Crystal	Space group	Case	Method	Remark	Result
the aqueous cleavage of the Si-O bond of Si(OSi(OH)3)2F-OSi(OH)3 (a cluster model of SiO2) by acid hydrolysis with H3O⁺	-	3 further explicit waters, etchant at 1 mol/L, associative path	LC-ωPBE-D3(BJ)/SMD//B3LYP-D4	this method missed its lab check; probably too high, as the hydronium must stay beside the bond	ΔG‡ at 25 °C (maximum rise in G from the reactants or any prior minimum) 92.1 kJ mol⁻¹; log10(k_Eyring/s⁻¹) per bond at 25 °C with 1 mol/L etchant -3.3
amorphous Si₃N₄, surface groups: 4.3 NH₂/nm² + 4.3 NH/nm²	-	reaction [C5H9O2]* + HfCl4 → Cl* + [C5H9O2]HfCl3 at a full inhibitor layer of pivalic acid (bound by tBuCOOH + NH2* → C5H9O2* + NH3; 3.4 per nm²), 1.16 nm² cell	ωB97M-V//r2SCAN+rVV10	not checked against measurements; from a constrained structure, not a true saddle; its edge-sharing tetrahedra may be unusually reactive; one patch of a glass that a learned potential made; the slab has a lower form	energy of the transition state with respect to the separated reactants 3.16 eV; barrier height measured from the adsorbed state 3.60 eV
amorphous HfO₂ surface bearing 6.7 OH groups per nm²	-	reaction O-H* + AlMe2(OiPr) → O-AlMe(OiPr)* + CH4 (AlMe2(OiPr) = isopropoxodimethylaluminium), 1.19 nm² cell	r2SCAN+rVV10	one patch of a glass that a learned potential made	r(Al–O) for the bond formed, product structure 1.84 angstrom
zinc(II) selenide	-	Sb_Se	r²SCAN	this charge state isn't settled	net atomic charge of Sb from Bader analysis, defect charge state +1 -0.18 e
bare Si(100) p(2×2) surface with tilted dimers	-	O atom (bonded to H and O, and to Si of the surface) of intact adsorbed H2O2, coverage 0.85 per nm²	r2SCAN ΔSCF on r2SCAN+rVV10 geometries	at best metastable, as a reacted form is lower; less sure, as electrons probably drifted into a level that the hole pulls down	O 1s core ionization energy (relative to the vacuum level of the surface with no adsorbate, calibrated using one experimental peak) 539.58 eV
a-InGaZnO (In:Ga:Zn = 2:1:1)	-	O atom (bonded to 2 In and 2 Zn; 3.43 Å from the defect) at interstitial H (charge -1; as a hydroxyl; nearest metals Ga at 2.3 Å, Zn at 2.5 Å, In at 2.7 Å, In at 2.8 Å and Zn at 2.8 Å)	r²SCAN	not checked against measurements; a learned potential made the glass; it may ionize in a larger cell; metals trap two of the electrons, and in HSE06 such forms are almost never as stable as charge +1; includes a lasting rearrangement of the glass; without the cell's charged background, about 0.2 eV higher per unit of positive charge; with the core hole its sign may differ	O 1s binding energy shift in the initial-state approximation, relative to the O mean in the pristine film 0.23 eV; initial-state ΔBE(O 1s) vs. the same atom without the defect 0.34 eV
amorphous In-Zn oxide (In:Zn = 1:3)	-	O atom (bonded to 2 In and 2 Zn; 3.42 Å from the defect) at interstitial H (charge +1; as a hydroxyl; nearest metals Zn at 2.3 Å, In at 2.7 Å, Zn at 2.7 Å, Zn at 2.8 Å and In at 2.8 Å)	HSE06 on r2SCAN geometries	such values missed their lab check; a learned potential made the glass	¹⁷O NMR quadrupolar coupling parameter C_Q -2.44 MHz
reaction Ru(cod)(CO)* → Ru(cod)* + CO* on Ru(0001)	-	cod: 1,5-cyclooctadiene	harmonic transition-state theory on r2SCAN+rVV10//rev-vdW-DF2	the same calculation in rev-vdW-DF2 missed its lab check on barriers; an earlier saddle may be higher	log10 of the forward rate constant in s⁻¹ at 200 °C 11.1; log10 of the forward rate constant in s⁻¹ at 300 °C 11.4; log10 of the forward rate constant in s⁻¹ at 400 °C 11.6; base-10 logarithm of the per-site reverse rate constant in s⁻¹ at 300 °C and unit coverages 10.9
α-cristobalite SiO₂(101) with a single-silanol density of 4.9 nm⁻²	-	reaction O-H* + BMe3 → O-BMe2* + CH4 (first ligand exchange), 1.63 nm² cell	HSE06-D3(BJ)//r2SCAN+rVV10 with a CCSD(T) cluster correction	r2SCAN+rVV10 missed its lab check on barriers	intrinsic activation energy (adsorbed state to transition state) 1.10 eV; barrier height measured from the separated reactants 0.68 eV; transition-state energy relative to the adsorbed products 2.43 eV; overall energy barrier including desorption (largest rise from any state to a subsequent one) 1.10 eV
pristine W(110)	-	ordered monolayer of the phosphonic acid C6H6F9O3P (R-PO(OH)2 → RPO3H* + ½ H2, R = 1H,1H,2H,2H-perfluorohexyl), 2.83 molecules per nm², 1 per cell	rev-vdW-DF2	this kind of calculation missed its lab check	monolayer thickness (top atom of the uncoated surface to top atom of the molecules, excluding H) 9.4 angstrom
gas-phase negative ion formation via e⁻ + CaCl₂ → CaCl⁻ + Cl	-	-	r2SCAN-D4//ωB97X-D3(BJ)	not checked against measurements	0 K thermochemical limit for the reaction 3.96 eV
InGaZnO₄ (amorphous, quench rate = 3 K/ps)	-	Ga atom (bonded to 5 O; 3.84 Å from the defect) at an O vacancy holding one H (charge +1; as H on metal; the missing O was bonded to 1 In, 1 Ga and 2 Zn; nearest metals Zn at 1.8 Å, In at 2.2 Å, Zn at 2.3 Å, Zn at 3.0 Å and Ga at 3.1 Å)	LAK on r2SCAN geometries	such values missed their lab check; a learned potential made the glass	⁷¹Ga C_Q -11.0 MHz
a free-standing (-111) film of 6 cation layers cut from monoclinic (P21/c) HfO2	-	bare, doped with 1 Ti for Hf per 44 Å² cell, dopants in the second cation layer	r2SCAN+rVV10	not checked against measurements	solution energy relative to rutile TiO₂ and monoclinic HfO₂ 0.334 eV per Ti; change in vacuum-level discontinuity on dopant incorporation (surface near the dopants minus remote surface) 0.04 eV
product complex of the gas-phase protolysis Ru(C2H5)Cp(CO)2 + CH3OH → Ru(C2H5)(CH3O)(CO)2 + CpH	-	singlet	ωB97X-D3(BJ)	-	d(H–C) for the bond formed by the reaction 1.10 angstrom; Mayer bond index of the H-C bond that the reaction creates 0.90
zinc-blende GeSi	F-43m	Ta on Ge's site, ordered model, charge -1, 2 unpaired electrons, no free-carrier scattering	HSE06 (partly with r2SCAN force constants) + T-matrix and Boltzmann transport	the same calculation in r2SCAN missed its lab check on dopants that give free carriers; leaves out scattering by the defect's spin or reorientation; from a small supercell, whose images affect the defect strongly; the real, disordered material conducts heat much less well	lattice heat conductivity for 1 × 10¹⁷ defects per cubic centimetre at 300 K 131 W/mK; κ_ph (T = 300 K, n_def = 1 × 10¹⁸ cm⁻³) 120 W/mK; phonon contribution to the thermal conductivity at 300 K with 1 × 10¹⁹ defects per cm³ 85.4 W/mK; lattice heat conductivity for 1 × 10²⁰ defects per cubic centimetre at 300 K 39.3 W/mK; phononic thermal conductivity at 300 K with 1 × 10²¹ defects per cubic centimetre 13.4 W/mK
Sn(NMe2)4 adsorbed on a free monolayer of MoS2	-	coverage 0.72 per nm², intact	r2SCAN+rVV10	-	net atoms-in-molecules (Bader) charge on the adsorbate 0.04 e; VL shift upon adsorption -0.44 eV
wurtzite ZnO	-	(0001) film at -1% biaxial strain, single domain	r2SCAN+rVV10	not checked against measurements	piezoelectric stress constant e33 1.21 C/m2; piezoelectric stress constant e31 -0.75 C/m2; piezoelectric stress constant e15 -0.57 C/m2; piezoelectric stress constant e31,f of a clamped thin film -1.36 C/m2
gaseous LuO	-	name: lutetium monoxide	ωB97M-V without VV10//ωB97X-D3(BJ)	not checked against measurements	electronic contribution to the mean static polarizability 15.8 Å^3
gas-phase reaction SiCl3(OtBu) → SiCl3(OH) + Me2C=CH2	-	-	transition-state theory on ωB97M(2)//PBE0-D3(BJ)	not checked against measurements	log10 of the high-pressure-limit unimolecular rate constant k∞ in s⁻¹ at 200 °C -7.7; log10 of the high-pressure-limit unimolecular rate constant k∞ in s⁻¹ at 300 °C -3.9; log10 of the high-pressure-limit unimolecular rate constant k∞ in s⁻¹ at 400 °C -1.2
HfCl₄ adsorbed on the clean Ti(0001) surface	-	coverage 0.84 per nm², reacted: split into HfCl2 (on Ti) and 2 × Cl (on Ti), 2 Hf-Cl bonds opened	rev-vdW-DF2	the same calculation in r2SCAN+rVV10 missed its lab check; the program warned about an electronic state; other products may be lower	reactive adsorption energy E_ads vs. gas-phase adsorbate (more negative = stronger binding) -5.10 eV
4H-silicon carbide	No. 186	La_Si, 4H polytype, quasi-cubic (k) Si site, charge -1, no free-carrier scattering, 1e20 defects/cm³	r2SCAN + T-matrix and Boltzmann transport	this method missed its lab check on dopants that give free carriers	average mass-only phonon-defect scattering rate at 2 THz 1.5 ns⁻¹; average mass-only phonon-defect scattering rate at 3 THz 13 ns⁻¹; average mass-only phonon-defect scattering rate at 4 THz 120 ns⁻¹; average mass-only phonon-defect scattering rate at 6 THz 240 ns⁻¹; average mass-only phonon-defect scattering rate at 8 THz 70 ns⁻¹; average mass-only phonon-defect scattering rate at 12 THz 65 ns⁻¹
VSi2	P6222	Co on V's site	RPBE + defect scattering theory	not checked against measurements; only the initial slope, as a whole at.% may add far less	Δρ_0,avg/c in the dilute limit 69.3 μΩ cm per at.%
one Rh atom on a free-standing octahedral (1T) TiS₂ monolayer missing one S atom from the upper face and a nearest S atom from the lower face	-	-	RPBE on r2SCAN+rVV10 geometries	not checked against measurements; the empty opening is metastable; assumes that the spin changes freely	energy barrier for passing through the monolayer from its lowest-energy site 0.70 eV
amorphous Al2O3 with 7.2 F per nm²	-	surface Al atom (bonded to F and 4 O, and to Cl of the adsorbate; 1.8 Å below the adsorbate-free surface's top heavy atom) beside intact adsorbed SiH2Cl2, coverage 0.90 per nm²	r2SCAN+rVV10	one small patch, and a learned potential made the glass; the surface is metastable, as it has a lower form	d(Al–F) 1.81 angstrom; minimum bond distance r_min(Al–O) 1.82 angstrom; longest Al–O bond length 2.01 angstrom; Al–Cl(ads) bond length 2.52 angstrom
indium(III) arsenide	-	S_As, charge +1, no free-carrier scattering, 1e20 defects/cm³	r2SCAN + T-matrix and Boltzmann transport	this method missed its lab check on dopants that give free carriers; the defect's scattering is probably a little low; the host's gap nearly or wholly closes in this functional	k_L (T = 300 K, boundary scattering length 20 nm) 3.10 W/mK; k_L (T = 300 K, boundary scattering length 100 nm) 6.76 W/mK; k_L (T = 300 K, boundary scattering length 1000 nm) 13.7 W/mK
RhH(PF₃)₄* dissociation to Rh(PF₃)₄* + H* on the RhAl(110) surface exposing both Al and Rh	-	-	rev-vdW-DF2	further bonds break past the saddle	Rh–H distance in the transition state, breaking bond 2.16 angstrom; TS imaginary mode frequency with a frozen slab (absolute value) 502 1/cm; net charge on the adsorbate at the saddle point (Bader partitioning) -0.44 e; ZPVE correction to the forward barrier height -0.10 eV
gas-phase ion-pair formation e⁻ + SeMe(CF3) → SeMe⁺ + CF3⁻ + e⁻	-	-	PBE0-D3(BJ)//ωB97X-D3(BJ)	not checked against measurements	0 K thermochemical limit for the reaction 9.96 eV
loss of one I atom from adsorbed SiI₃CH₃ to the surface, forming SiI₂CH₃* and I*, on Si-terminated MoSi₂(112) in the tetragonal phase	-	-	rev-vdW-DF2	not checked against measurements	reaction energy at infinite separation of the adsorbed species -1.47 eV
bare Mo(110) surface	-	(benzene)(1,3-cyclohexadiene)ruthenium adsorbed, 1.12 nm² cell	transition-state theory on optB88-vdW//r2SCAN+rVV10	not checked against measurements; crowded by its periodic images; the adsorbed molecule has a nearly broken bond	Arrhenius parameter E_a of molecular desorption at 250 °C 4.65 eV; log10[k_des,mol (s⁻¹)] at 150 °C -36.0; log10[k_des,mol (s⁻¹)] at 250 °C -25.4; log10[k_des,mol (s⁻¹)] at 350 °C -18.2; log10[k_des,mol (s⁻¹)] at 450 °C -13.0
amorphous In-Ga-Zn oxide (In:Ga:Zn = 1:3:2)	-	Zn atom (bonded to 5 O; 3.70 Å from the defect) at an O vacancy holding one H (charge +1; as H on metal; the missing O was bonded to 1 In and 2 Ga; nearest metals Ga at 1.9 Å, Ga at 1.9 Å, In at 2.7 Å, Zn at 3.4 Å and In at 3.5 Å)	LAK on r2SCAN geometries	such values missed their lab check; a learned potential made the glass	⁶⁷Zn quadrupole coupling constant (C_Q) -31.3 MHz
CaZn₅ intermetallic	No. 191	-	PBEsol + Boltzmann transport	the same calculation in r2SCAN missed its lab check	electron mean free path in the a direction at 295 K, as the ρλ product over the electron-phonon resistivity 8.82 nm; phonon-limited electron mean free path at 295 K along the c axis, calculated as ρλ divided by the phonon-limited resistivity 11.7 nm; electron mean free path along [100], weighted by contribution to the current, at 295 K 9.65 nm; current-weighted electron mean free path along the c axis at 295 K 13.2 nm
first transition state in the aqueous cleavage of the Si-N bond of Si(OH)3-NH2 (a cluster model of silicon nitride) by acid hydrolysis with H3O⁺	-	6 further explicit waters, etchant at 1 mol/L, associative path; at this point: Si-O forms	B3LYP-D4/C-PCM	-	Si–N distance to the leaving group 1.837 angstrom; abs(ν_imag) 65 1/cm; silicon–oxygen separation along the forming bond 2.787 angstrom; angle θ between the incipient bond and the bond to the leaving group (LG) 172 °